Calculated properties

Ca interstitial in a-Zr2Al2O7, defect charge +2, energetically preferred site of each cell, arithmetic mean over cells by DFT-r2SCAN (remark: this method missed its lab check; a learned potential made the glass) => nearest-neighbor distance of Ca 2.20 Å